1. monoclinic Ti₂V₂Si₃Hf (Pm, no. 6): DFT-PBE mean distance from the Hf site to its 9 nearest neighbours 2.773 Å